formula & case & functional & remark & lower bound on log10(r$_{uptake}$ on Cu(111) / r$_{uptake}$ on SiOCH) at 150 °C & lower bound on log10(r$_{uptake}$ on Cu(111) / r$_{uptake}$ on SiOCH) at 250 °C & lower bound on log10(r$_{uptake}$ on Cu(111) / r$_{uptake}$ on SiOCH) at 350 °C & upper estimate of log10 of the uptake rate on Cu(111) relative to SiOCH at 150 °C & upper estimate of log10 of the uptake rate on Cu(111) relative to SiOCH at 250 °C & upper estimate of log10 of the uptake rate on Cu(111) relative to SiOCH at 350 °C \\
\hline
Cu(111) (bare) versus SiOCH, represented by methylated amorphous SiO$_{2}$ with 2.8 Si–CH$_{3}$ and 1.4 OH per nm² & initial uptake of dicarbonyl(cyclopentadienyl)(ethyl)ruthenium after the inhibitor (dimethylamino)trimethylsilane (100 Pa; a layer with a one-molecule gap in each cell wherever it stays, which leaves SiOCH with none), P$_{prec}$ = 10 Pa & transition-state theory on rev-vdW-DF2//r2SCAN+rVV10 (no better than guessing on published processes) & this method missed its lab check on sticking probabilities; first steps on ideal surfaces, not a film's selectivity; one patch of a glass that a learned potential made; the limits are for a further step that takes 1 s or no time; the slab may have a lower form; this approach missed its lab check on selectivity; uptake on Cu(111) may be too low & 3.9 & 2.3 & 0.9 & 10.3 & 7.4 & 5.8 \\